formula; space group; case; method; remark; energy of formation [eV]
GaCu2LaGe; I4mm, tetragonal; Ga_{La} (q = 0), 25-atom supercell, elemental reference states; GGA-PBEsol; -; 3.79
CaPtAuAl2; P4/nmm; neutral Al vacancy (5-fold site), 30-atom cell, from the pure elements; PET-OMat-S (machine-learned potential); -; 1.28
Pb3SnSe4; Pmn21; neutral Pb-on-Se antisite (site 3 of 3), 32-atom cell, from the pure elements; r2SCAN meta-GGA; doubtful; 2.40
Al9WNbTa; Fmm2, orthorhombic; W_{Al} (q = 0) (next to 8 Al, 2 Nb and 2 Ta), 36-atom supercell, elemental reference states; GGA-PBEsol; -; 1.74
Ga2PBi; I-42d, tetragonal; P_{Bi} (q = 0), 32-atom supercell, elemental reference states; HSE06 hybrid DFT; doubtful: it includes the strain energy of another functional's geometry; -0.52
InGaSe2; P-6m2; neutral In vacancy (next to 1 In and 3 Se), 48-atom cell, from the pure elements; PET-OMat-S+D3(BJ) (machine-learned potential); -; 2.32
InZn2La2; P4/mbm, tetragonal; La_{i} (q = 0), 30-atom supercell, elemental reference states; MS-PBEl; doubtful: it includes the strain energy of another functional's geometry; 1.89
AlIrRuMo5; Pmm2, orthorhombic; Mo_{Ru} (q = 0), 32-atom supercell, elemental reference states; r2SCAN meta-GGA; -; 0.00
Na3LiWO5; P-1; neutral O vacancy (site 4 of 5), 40-atom cell, from the pure elements; r2SCAN meta-GGA; -; 5.85
Al5Cu7Zr; Cm, monoclinic; V_{Cu} (q = 0) (site 2 of 3), 26-atom supercell, elemental reference states; r2SCAN meta-GGA; -; 1.60
InNb6S8; P3, trigonal; S_{Nb} (q = 0) (site 1 of 2), 30-atom supercell, elemental reference states; MACE-MPA-0 (machine-learned potential); -; 2.83
Cu9AuPt2; P4/mmm, tetragonal; Cu_{Au} (q = 0), 48-atom supercell, elemental reference states; SevenNet-0 (machine-learned potential); -; 0.17